Simulation summary

## ordered Ta0.5Nb0.5C(110) slab in P4/mmm, 6.6 Å thick film
DFT (LDA) results
surface energy γ: 1.91 J/m^2

## C40 TaSi2(0001) slab, 11.0 Å thick film
DFT-PBE results
surface energy γ: 2.36 J/m^2

## Sr2OS(11-20) slab in R-3m, 5.9 Å thick film
DFT-PBE results
surface energy γ: 0.80 J/m^2

## CoZn(10-10) slab in P6/mmm, 7.1 Å thick film
revPBE results
remark: doubtful: it includes the strain energy of another functional's geometry
surface energy γ: 1.45 J/m^2